Simulation summary

At the CCSD(T)//ωB97X-D3(BJ) level, dissociative electron capture by gaseous CH$_2$ to give CH⁻ and atomic hydrogen (remark: not checked against measurements) shows a thermodynamic threshold (T = 0 K) of 3.09 eV.
According to CCSD(T)//ωB97X-D3(BJ), electron-impact cracking of HfH$_2$F gas to HfHF⁺ + H + 2e⁻ (remark: not checked against measurements; a structure keeps a stray imaginary mode) has a thermodynamic threshold (T = 0 K) of 10.37 eV.